First-principles data

Compound; System; Functional; Remark; Shortest O-W bond distance [Å]; Longest O-W bond distance [Å]; Distance from surface O to the bonded Hf atom of the adsorbate [Å]
W(110), with half a layer of O in threefold hollows (2×1); "surface O atom (bonded to 2 W, and to Hf of the adsorbate; 0.5 Å above the adsorbate-free surface's top heavy atom) beside the adsorbed product of the step HfCl4 → HfCl3* + Cl*, coverage 0.88 per nm²"; r2SCAN+rVV10; the product may have lower forms; 2.07; 2.16; 1.97